Simulation summary

r²SCAN+rVV10 run on bare Ru(0001), reaction MoO2(acac)2 → MoO2(acac)* + acac* (MoO2(acac)2 = bis(acetylacetonato)dioxomolybdenum), 1.57 nm² cell (remark: an unconfirmed saddle) finished: lower bound on the imaginary frequency of the transition state = 121 cm⁻¹